Simulation summary

Task: estimate the HSE06 hybrid DFT result for substitutional Cr on the Zn site in ZnTi$_{2}$N in P6$_{3}$/mmc (1 in 8).
Answer: density of states within about 0.4 eV of the Fermi level 0.355 states/eV per atom, spin polarisation near the Fermi level 3.12 %, net spin moment of the cell 3.699 μB and largest spin moment on one atom 3.873 μB

Q: What does DFT (PBEsol) give for neutral interstitial Gd in GdCsS$_{2}$ in R-3m (28-atom cell, from the pure elements)?
A: The formation energy is 2.63 eV.

Q: What does HISS give for a (110) film of Ti2NbRu3 (about 9 Å thick ({110} on the underlying cubic axes), with Ir for the outermost Ru)?
A: The density of states within about 0.2 eV of the Fermi level is 0.374 states/eV per atom.

Q: What does DFT (PBEsol) give for the (11-20) surface of InBi in P63mc (7.1 Å film)?
A: The surface energy is 0.30 J/m².

Q: What does r2SCAN meta-GGA give for substitutional Sr on the Sc site (site 1 of 2) in AlSc$_{4}$YN$_{6}$ in C2/m (1 in 16)?
A: The lattice constant a is 10.08 Å, the lattice constant b is 4.587 Å, the lattice constant c is 6.437 Å, the mean distance from the doped site to its 6 nearest neighbours is 2.482 Å and the change in volume per atom is 2.215 %.

Task: estimate the r2SCAN meta-GGA result for a (110) film of NbRhAl2 (about 8 Å thick (on the ordered crystal's own axes), with Ru for the outermost Al).
Answer: density of states within about 0.2 eV of the Fermi level 0.792 states/eV per atom

Task: estimate the WC result for the (110) surface of LaCu2F6 in C2/m (7.4 Å film).
Answer: largest spin moment on one atom 0.436 μB

Task: estimate the HSE12s result for Al$_{5}$Ni$_{4}$Ru in C2/m.
Answer: density of states within about 0.2 eV of the Fermi level 0.324 states/eV per atom